Calculated properties

[transition-state theory on rev-vdW-DF2//r2SCAN+rVV10] bare TiN(100), reaction MoCl5 → MoCl4* + Cl* at a full inhibitor layer of ethanol (bound by EtOH → C2H5O* + ½ H2; 6.7 per nm²), 1.78 nm² cell, gas at 10 Pa (remark: not checked against measurements; a product has no bond to the surface, and might desorb; an unconfirmed saddle; each molecule is taken to wait as the bound ion; the adsorbed precursor is ionized, so this holds only at about one per cell; the product can fall back, so it assumes a further step that takes 1 s; with estimated vibrations): common logarithm of the net per-site reaction rate in s⁻¹ at 250 °C, competition from other reactions ignored = -5.4, common logarithm of the net per-site reaction rate in s⁻¹ at 400 °C, competition from other reactions ignored = -7.5, common logarithm of the net per-site reaction rate in s⁻¹ at 550 °C, competition from other reactions ignored = -8.9
[r2SCAN-D4/SMD//B3LYP-D4 with no outer waters] the aqueous conversion of [SiO(C2H2O3)(OH)2]²⁻ (tetrahedral, singlet, ligand bound by 1 alcohol O) to [Si(C2H2O3)(OH)4]²⁻ (trigonal bipyramidal, singlet, ligand bound by 1 alcohol O), balanced by liquid water; ligand, in any protonation state: glycolate (remark: not checked against measurements): standard Gibbs free energy change at 25 °C = 10.8 kJ/mol
[PBE0-D3(BJ)] the gas-phase reaction Mo(NtBu)2H2 → Mo(NtBu)2H + H: Mo-L bond length in the reactant (L = leaving ligand, bound through H) = 1.727 Å, overall Wiberg-Mayer bond order between the leaving ligand and the rest of the complex = 0.77, relaxed force constant of the bond that breaks = 193 N/m, total Bader charge of the departing ligand in the reactant complex = -0.40 e, non-ZPE-corrected dissociation energy to fragments in their unrelaxed geometries = 310 kJ/mol
[r²SCAN] low-density amorphous InGaZnO4 (4.75 g/cm³), Ga atom (bonded to 4 O; 3.57 Å from the defect) at interstitial H (charge +1; as a hydroxyl; nearest metals Zn at 2.6 Å, In at 2.6 Å, In at 2.7 Å, Ga at 3.3 Å and Ga at 3.6 Å) (remark: not checked against measurements; a learned potential made the glass; includes a lasting rearrangement of the glass; without the cell's charged background, about 0.2 eV higher per unit of positive charge; with the core hole its sign may differ): initial-state chemical shift of the Ga 1s binding energy from its mean in the defect-free film = -0.17 eV, Ga 1s binding energy shift without final-state effects, relative to the same atom in the absence of the defect = 0.09 eV
[ωB97X-D3(BJ)] gaseous RhOCl3: molecular dipole moment = 0.66 D
[LAK on r2SCAN geometries] InGaZnO4 (R3m) with B on 25% of the In sites (3.1×10²¹ cm⁻³), crystal with Ga and Zn in separate layers, periodic array of neutral dopants, at the undoped r2SCAN lattice, site symmetry m, no spin-orbit coupling (remark: the same calculation in HSE06 missed its lab check; the host is distorted throughout the cell): calculated doping-induced band gap change between the host-like band edges = 0.131 eV
[r²SCAN] an extra H atom in amorphous TaN, in one cell, at the highest saddle of the easiest endless path, with nearby atoms N 1.31, Ta 1.90, Ta 2.38 Å away, without zero-point energy (remark: not checked against measurements; for H in metallic glasses such barriers are mostly above the measured ones; a learned potential made the glass): activation energy of permeability (per atom, from H2 gas) = 1.27 eV, diffusion activation energy = 1.83 eV
[r2SCAN on r2SCAN+rVV10 geometries] hydroxylated (0001) surface of α-Al2O3 with a bridging OH density of 15.3 nm⁻², Br atom (bonded to Zr; accepting 2 H bonds from O; one of 4 alike) of intact adsorbed ZrBr4, adsorbed at an areal density of 0.73/nm²: ground-state Bader charge of Br = -0.62 e, Bader charge of Br with the core hole (hole charge included) = 0.06 e, ΔN_Bader of the adsorbate (core-hole state minus ground state, overestimates charge transfer) = 0.17, spread of the Br 3d5/2 initial-state shifts across like atoms (highest minus lowest) = 0.11 eV